First-principles data

## delta-MoN (P63mc), neutral N vacancy (site 2 of 2), 32-atom cell
DFT-r2SCAN results
density of states within about 0.4 eV of the Fermi level: 0.387 states/eV per atom

## BaPbBiSbS₆ (Cm)
DFT-r2SCAN results
density of states within about 0.4 eV of the Fermi level: 0.179 states/eV per atom